{"compound": "In2 La3 Zn1", "space_group": "P4/mmm", "method": "hybrid DFT (HSE06)", "average volume per atom [Å³ per atom]": 29.7}